Simulation summary

H3PO4-promoted Si–N hydrolysis of the silicon nitride model cluster Si(NH2)F2-NH2 in water, with 3 extra explicit water molecules and 1 M etchant, via an associative route | ωB97M-V/C-PCM//B3LYP-D4 (remark: this method missed its lab check) | Gibbs energy of the seventh transition state relative to the separated reactants (Si-N breaks, 25 °C) -24.7 kJ/mol | free energy of the product complex with respect to the isolated reactants at 25 °C -84.4 kJ mol⁻¹
the aqueous cleavage of the Si-N bond of Si(NH2)3-NHSiH3 (a cluster model of silicon nitride) by acid hydrolysis with H3O⁺, 3 further explicit waters, etchant at 1 mol/L, associative path | PBE0-D3(BJ)/SMD//B3LYP-D4 (remark: this method missed its lab check) | Gibbs energy of the seventh transition state relative to the separated reactants (Si-N breaks, 25 °C) -49.5 kJ/mol | free energy of the product complex with respect to the isolated reactants at 25 °C -113.7 kJ mol⁻¹
aqueous reaction of water with Si(NH2)2(OH)-NHSiH3 (a model cluster for silicon nitride) that breaks the Si–N bond with the help of H2PO4⁻, with 3 extra explicit water molecules and 1 M etchant, via an associative route | PBE0-D3(BJ)/SMD//B3LYP-D4 (remark: this method missed its lab check) | Gibbs energy of the seventh transition state relative to the separated reactants (H transfer, 25 °C) -9.1 kJ/mol | free energy of the seventh intermediate, an adduct, with respect to the isolated reactants at 25 °C -19.4 kJ mol⁻¹ | Gibbs energy of the eighth transition state relative to the separated reactants (Si-N breaks, 25 °C) -3.6 kJ/mol | free energy of the product complex with respect to the isolated reactants at 25 °C -60.7 kJ mol⁻¹
cleavage of the Si–N bond by HF in water for the Si(CH3)(NH2)2-NHSiH3 cluster model of SiCN, with 3 extra explicit water molecules and 1 M etchant, via an associative route | r2SCAN-D4/SMD//B3LYP-D4 (remark: this method missed its lab check) | Gibbs energy of the seventh transition state relative to the separated reactants (Si-N breaks, 25 °C) -6.5 kJ/mol | free energy of the product complex with respect to the isolated reactants at 25 °C -72.7 kJ mol⁻¹